DFT results

HSE06 run on monoclinic HfO2, nearest-neighbor S_O–Sn_Hf pair, charge -1, spin 1/2, on the O site with 3 Hf at a mean 2.08 Å, about C1 symmetry, nucleus: Sn with 4 O at 2.04 to 2.27 Å and 1 S at 2.38 Å, part of the defect and with the most spin (remark: this charge is never the stable one) finished: net spin within the atom's Voronoi cell = 0.355 electrons, s-projected spin magnetization within the atom's PAW sphere = 0.444 electrons, p-orbital spin population in the atom's PAW sphere = 0.033 electrons, d contribution to the site's PAW-sphere spin magnetisation = 0.001 electrons, atomic f spin population ρ_f (PAW sphere) = 0.004 electrons
DD-PBE0 on HSE06 geometries run on α-Al2O3, Ta_i defect, charge +1, spin 1, about S6 symmetry, nucleus: Al with 6 O at 1.83 to 1.98 Å, 3.69 Å from the atom with the most spin, mean of 6 alike finished: net spin within the atom's Voronoi cell = 0.003 electrons
DD-PBE0 on HSE06 geometries run on β-Ga2O3, nearest-neighbor Sn_Ga–Zn_Ga pair, charge +1, spin 1/2, on the Ga site with 4 O at a mean 1.84 Å and the Ga site with 6 O at a mean 2.00 Å, about Cs symmetry, nucleus: Sn with 6 O at 2.01 to 2.10 Å, part of the defect, 3.73 Å from the atom with the most spin finished: net spin within the atom's Voronoi cell = 0.000 electrons
r²SCAN on HSE06 geometries run on hexagonal BN, nearest-neighbor Al_B–C_B pair, at the measured lattice, charge 0, spin 1/2, about C1 symmetry, nucleus: C with 3 N at 1.37 to 1.43 Å, part of the defect and with the most spin finished: net spin within the atom's Voronoi cell = 0.538 electrons
r²SCAN on HSE06 geometries run on 4H-SiC, complex formed by scandium on the silicon site and vanadium on the silicon site, 4H polytype, charge +1, spin 1/2, on the quasi-cubic site of Si and the quasi-cubic site of Si, about C1 symmetry, nucleus: C with 4 Si at 1.88 to 1.90 Å, 2.81 Å from the atom with the most spin, the lower in isotropic coupling's size of 2 such finished: net spin within the atom's Voronoi cell = 0.067 electrons
HSE06 run on wurtzite AlN (P6_3mc, no. 186), nearest-neighbor Hf_Al–Hf_Al pair, charge -1, spin 1/2, about Cs symmetry, nucleus: Hf with 5 N at 2.04 to 2.93 Å, part of the defect and with the most spin, mean of 2 alike finished: net spin within the atom's Voronoi cell = 0.250 electrons, s-projected spin magnetization within the atom's PAW sphere = 0.001 electrons, p-orbital spin population in the atom's PAW sphere = 0.004 electrons, d contribution to the site's PAW-sphere spin magnetisation = 0.173 electrons
r²SCAN on HSE06 geometries run on HfZrO4 (Pc), F on O's site next to W on Hf's site, polar orthorhombic phase, Hf and Zr in alternate (001) planes, charge -1, spin 1, on the O site with 2 Hf and 1 Zr at a mean 2.11 Å, about C1 symmetry, nucleus: O with 2 Zr at 1.99 to 2.10 Å and 1 W at 2.06 Å, 2.06 Å from the atom with the most spin finished: net spin within the atom's Voronoi cell = 0.095 electrons
r²SCAN on HSE06 geometries run on C-type Y2O3, nearest-neighbor Al_Y–Al_Y pair, charge -1, spin 1/2, on the Y site with 6 O at a mean 2.28 Å and the Y site with 6 O at a mean 2.28 Å, about C1 symmetry, nucleus: Y with 6 O at 2.21 to 2.41 Å, with the most spin finished: net spin within the atom's Voronoi cell = 0.194 electrons
PBEsol on HSE06 geometries run on baddeleyite (ZrO2), nearest-neighbor Cl_O–La_Zr pair, charge -1, spin 1/2, on the O site with 3 Zr at a mean 2.09 Å, about C1 symmetry, nucleus: Cl with 2 Zr at 2.46 to 2.49 Å, 2 O at 2.60 to 2.67 Å and 1 La at 2.78 Å, part of the defect, 2.49 Å from the atom with the most spin finished: net spin within the atom's Voronoi cell = 0.013 electrons
r²SCAN on HSE06 geometries run on ZrSiO4 (I41/amd), Al on Si's site next to F on O's site, charge -1, spin 1/2, about Cs symmetry, nucleus: O with 1 Si at 1.61 Å and 2 Zr at 2.16 to 2.19 Å, 2.16 Å from the atom with the most spin finished: net spin within the atom's Voronoi cell = 0.037 electrons
PBEsol on HSE06 geometries run on diamond-cubic Ge, nearest-neighbor S_Ge–Va_Ge pair, at the measured lattice, charge -1, spin 1/2, about Cs symmetry, nucleus: Ge with 4 Ge at 2.46 to 2.53 Å, 2.53 Å from the atom with the most spin, mean of 2 alike (remark: probably depends on the cell's size; sensitive to the k-mesh) finished: net spin within the atom's Voronoi cell = 0.054 electrons
PBEsol on HSE06 geometries run on wurtzite GaN (P63mc), B on Ga's site next to Fe on Ga's site, charge 0, spin 5/2, about C1 symmetry, nucleus: Ga with 4 N at 1.94 to 1.95 Å, 3.22 Å from the atom with the most spin finished: net spin within the atom's Voronoi cell = 0.015 electrons
PBEsol on HSE06 geometries run on zinc-blende InP, nearest-neighbor Si_In–Va_P pair, charge +1, spin 1/2, about Cs symmetry, nucleus: P with 4 In at 2.55 to 2.57 Å, 6.27 Å from the atom with the most spin finished: net spin within the atom's Voronoi cell = 0.021 electrons
r²SCAN on HSE06 geometries run on hexagonal La2O3, Ni_La defect, charge -2, spin 1/2, about C1 symmetry, nucleus: La with 7 O at 2.37 to 2.75 Å, 4.63 Å from the atom with the most spin finished: net spin within the atom's Voronoi cell = 0.004 electrons
DD-PBE0 on HSE06 geometries run on diamond (C), Pt_C defect, charge -1, spin 3/2, about Td symmetry, nucleus: Pt with 4 C at 1.88 Å, part of the defect and with the most spin finished: net spin within the atom's Voronoi cell = 0.889 electrons
PBEsol on HSE06 geometries run on diamond cubic Si (Fd-3m, no. 227), nearest-neighbor Au_Si–Ge_Si pair, charge 0, spin 3/2, about C3v symmetry, nucleus: Si with 4 Si at 2.35 to 2.36 Å, 6.02 Å from the atom with the most spin, mean of 3 alike (remark: the ground state is unsure) finished: net spin within the atom's Voronoi cell = 0.034 electrons